DFT results

rev-vdW-DF2 gives the (1 1 0) surface plane of TiTaMoAl intermetallic (P4mm, no. 99) (d_slab = 4.6 Å) a work function φ of 5.08 eV.

r2SCAN+D3(BJ) predicts that the (110) surface of TiNbSi4 (C2/m) (10.2 Å film) has an electronic DOS in a window of about ±0.2 eV centered on the Fermi energy of 0.418 states/eV per atom.

PET-OMat-S (machine-learned potential) predicts that Cu2TeSe3 (Cc) has a Hill shear modulus of 16.13 GPa, a Young's modulus (Voigt–Reuss–Hill average) of 42.12 GPa, a Poisson's ratio (Hill) of 0.305, an isotropic aggregate VP of 3.166 km s⁻¹, a polycrystalline transverse sound velocity of 1.676 km s⁻¹ and a Debye temperature from elastic constants of 194.2 K.

HSE06 gives Fe4Pd3Pt2 intermetallic (Imm2, no. 44) an electronic DOS in a window of about ±0.4 eV centered on the Fermi energy of 0.306 states/eV per atom and a spin polarization P close to the Fermi level of -21.67 %.

SevenNet-0 (machine-learned potential) predicts that the (1 0 0) surface plane of silver copper thallium chloride AgCuTl2Cl6 (I4/mmm, no. 139) (d_slab = 13.7 Å) has a specific surface energy of 0.10 J m⁻².

r2SCAN predicts that a neutral Cr vacancy in CrAl (P4/nmm) (32-atom cell, Al-rich) (remark: doubtful: the cells may be in different spin or electronic states, so their differences needn't come from the stated change) has a formation energy of -0.04 eV.

PBEsol gives ordered Hf1.5Zr0.5Ni2GaBi (C2, no. 5) a directional harmonic mean hole mass ⟨1/mh*⟩⁻¹ of 0.575 m₀.

HSE06 gives the hafnium zirconium titanium nitride Hf3Zr3TiN8 (R-3m, no. 166) an electronic DOS in a window of about ±0.4 eV centered on the Fermi energy of 0.178 states/eV per atom.